HfNbRuZn (I4/mmm)
functional: PBEsol
remark: without LO-TO splitting
maximum zone-center phonon frequency (no LO-TO splitting): 217 cm⁻¹

cubic CaPdAg4 (F-43m, No. 216)
functional: MACE-MPA-0 (machine-learned potential)
remark: without LO-TO splitting
maximum zone-center phonon frequency (no LO-TO splitting): 219 cm⁻¹

Si5C (P3m1), at 4 GPa
functional: HSEsol
remark: without LO-TO splitting
maximum zone-center phonon frequency (no LO-TO splitting): 780 cm⁻¹

Nb (Fddd), at 6 GPa
functional: GFN1-xTB (tight binding)
remark: without LO-TO splitting
maximum zone-center phonon frequency (no LO-TO splitting): 190 cm⁻¹

monoclinic PtV2S4Se2 (C2/m, No. 12), same cell size and shape as PtNb2S4Se2
functional: rVV10
remark: without LO-TO splitting
maximum zone-center phonon frequency (no LO-TO splitting): 353 cm⁻¹

K2ZnSnBi2 (P3m1)
functional: PBEsol
remark: without LO-TO splitting
maximum zone-center phonon frequency (no LO-TO splitting): 176 cm⁻¹

cubic MgScIrGe (F-43m, No. 216)
functional: MACE-MPA-0 (machine-learned potential)
remark: without LO-TO splitting
maximum zone-center phonon frequency (no LO-TO splitting): 312 cm⁻¹

tetragonal Lu8Si5C (I-4, No. 82), same cell size and shape as Sc8Si5C
functional: PET-OMat-S (machine-learned potential)
remark: without LO-TO splitting
maximum zone-center phonon frequency (no LO-TO splitting): 434 cm⁻¹

trigonal TiWCrC3 (P3m1, No. 156)
functional: HSE06
remark: without LO-TO splitting
maximum zone-center phonon frequency (no LO-TO splitting): 724 cm⁻¹

hexagonal Ti2Se (P63/mmc, No. 194)
functional: MACE-MPA-0 (machine-learned potential)
remark: without LO-TO splitting
maximum zone-center phonon frequency (no LO-TO splitting): 263 cm⁻¹

Y2In2AlN5 (R-3m)
functional: MACE-MPA-0 (machine-learned potential)
remark: without LO-TO splitting
maximum zone-center phonon frequency (no LO-TO splitting): 579 cm⁻¹

trigonal Co2Zn2Ge (P-3m1, No. 164)
functional: HSEsol
remark: without LO-TO splitting
maximum zone-center phonon frequency (no LO-TO splitting): 302 cm⁻¹

trigonal PtAg2CuAl4 (P3m1, No. 156)
functional: r²SCAN
remark: without LO-TO splitting
maximum zone-center phonon frequency (no LO-TO splitting): 351 cm⁻¹

trigonal TiTaGaC (P-3m1, No. 164), biaxially strained by +3% in the (0001) plane, cell otherwise fixed
functional: MACE-MPA-0 (machine-learned potential)
remark: without LO-TO splitting
maximum zone-center phonon frequency (no LO-TO splitting): 540 cm⁻¹

hexagonal AuIrO2 (P63/mmc, No. 194)
functional: PBEsol
remark: without LO-TO splitting
maximum zone-center phonon frequency (no LO-TO splitting): 643 cm⁻¹

Cd2CuInS4 (I-42m)
functional: PET-MAD-S 1.6 (machine-learned potential)
remark: without LO-TO splitting
maximum zone-center phonon frequency (no LO-TO splitting): 307 cm⁻¹

tetragonal Cs2MgTiTe4 (I-42m, No. 121)
functional: PBEsol
remark: without LO-TO splitting
maximum zone-center phonon frequency (no LO-TO splitting): 286 cm⁻¹

tetragonal CsLi2TeBr (I4mm, No. 107)
functional: PET-OMAD-S (machine-learned potential)
remark: without LO-TO splitting
maximum zone-center phonon frequency (no LO-TO splitting): 365 cm⁻¹

cubic CuTiF6 (Fm-3m, No. 225)
functional: r²SCAN
remark: doubtful; without LO-TO splitting
maximum zone-center phonon frequency (no LO-TO splitting): 689 cm⁻¹

tetragonal Mg2ScSn (P4/mmm, No. 123), at a pressure of 4 GPa
functional: PET-OMAD-S (machine-learned potential)
remark: without LO-TO splitting
maximum zone-center phonon frequency (no LO-TO splitting): 289 cm⁻¹

HgPb3Se3Te (R3m), at 4 GPa
functional: PET-OMAD-S (machine-learned potential)
remark: without LO-TO splitting
maximum zone-center phonon frequency (no LO-TO splitting): 156 cm⁻¹

monoclinic NaY2AgSe4 (P2/m, No. 10), at a pressure of 3 GPa
functional: r²SCAN
remark: without LO-TO splitting
maximum zone-center phonon frequency (no LO-TO splitting): 229 cm⁻¹

trigonal InAlBSb3 (P3m1, No. 156)
functional: LDA
remark: without LO-TO splitting
maximum zone-center phonon frequency (no LO-TO splitting): 536 cm⁻¹

trigonal RbNiAsF6 (P3, No. 143), same cell size and shape as RbNiSbF6
functional: HSE06
remark: without LO-TO splitting
maximum zone-center phonon frequency (no LO-TO splitting): 537 cm⁻¹